DFT results

Zn4SeS3 (R3m) / r²SCAN+rVV10 / net magnetic moment μ 0.0 μ_B/atom
AgGaSeS (Cc) / HSE06+D3 / net magnetic moment μ 0.0 μ_B/atom
InGaO3 (Ibca) / r2SCAN / net magnetic moment μ 0.0 μ_B/atom
Cu8Be15PdGa8Te32 (P-4) / HSEsol / net magnetic moment μ 0.0 μ_B/atom
NaZn2InTe4 (I-42m) / HSE06+D3 / net magnetic moment μ 0.0 μ_B/atom
pyrochlore Gd2Hf2O7 / r2SCAN / net magnetic moment μ 0.0 μ_B/atom
Zr3O2 (R-3c) / r²SCAN+rVV10 / net magnetic moment μ 0.0 μ_B/atom
melilite-type Ba2ZnGe2O7 / r²SCAN+rVV10 / net magnetic moment μ 0.0 μ_B/atom
BaSi2 (P6/mmm) / r2SCAN / net magnetic moment μ 0.0 μ_B/atom
V3AsN (Cmcm) / r2SCAN / net magnetic moment μ 0.0 μ_B/atom
Y4TlS2 (Cmcm) / r2SCAN / net magnetic moment μ 0.0 μ_B/atom
BaBiO(BO3) (Pnma) / r2SCAN / net magnetic moment μ 0.0 μ_B/atom
BaPd2BiSb (P2_1/m) / r²SCAN+rVV10 / net magnetic moment μ 0.0 μ_B/atom
Zn16Ga8AsO16N7 (Pm) / B3LYP / net magnetic moment μ 0.0 μ_B/atom
Ga2ZrI6 (R-3) / r²SCAN+D4 / net magnetic moment μ 0.0 μ_B/atom
HoPtSi (Pnma) / r2SCAN (remark: 4f moments left out) / net magnetic moment μ 0.0 μ_B/atom
HfTa2Te6 (C2/m) / r²SCAN+rVV10 (remark: the magnetic order is undecided) / net magnetic moment μ 0.1 μ_B/atom
LaPd3Se4 (Pm-3n) / r2SCAN / net magnetic moment μ 0.0 μ_B/atom
Ba8Pt7ZrTe8O48 (P312) / r²SCANh / net magnetic moment μ 0.0 μ_B/atom
Dy2Ho2Ir3 (I2_13) / r2SCAN (remark: 4f moments left out) / net magnetic moment μ 0.0 μ_B/atom
La7Y24InO48 (R-3) / HSE06 / net magnetic moment μ 0.0 μ_B/atom
CaNi3Ga2 (P6/mmm) / r²SCAN+rVV10 / net magnetic moment μ 0.0 μ_B/atom
Ca5Si2N6 (C2/m) / HSE06 / net magnetic moment μ 0.0 μ_B/atom
Tm2V3Ge4 (Pnma) / r2SCAN (remark: 4f moments left out) / net magnetic moment μ 0.1 μ_B/atom
Lu6In5SbO18 (P1) / r²SCANh / net magnetic moment μ 0.0 μ_B/atom
Mg8Hg7GeO16 (C2/m) / B3LYP / net magnetic moment μ 0.0 μ_B/atom
Sc2Zr3N4 (P-3m1) / revTPSS (remark: the magnetic order is undecided) / net magnetic moment μ 0.0 μ_B/atom
TiSi (P6_3/mmc) / r2SCAN / net magnetic moment μ 0.0 μ_B/atom
K2GeAs2 (Ibam) / r²SCAN+rVV10 / net magnetic moment μ 0.0 μ_B/atom
PaGeAs (I4/mmm) / r2SCAN / net magnetic moment μ 0.0 μ_B/atom
NdFe5Ga7 (Imm2) / r2SCAN (remark: 4f moments left out) / net magnetic moment μ 0.9 μ_B/atom
L12 Ni3Ge / r2SCAN / net magnetic moment μ 0.0 μ_B/atom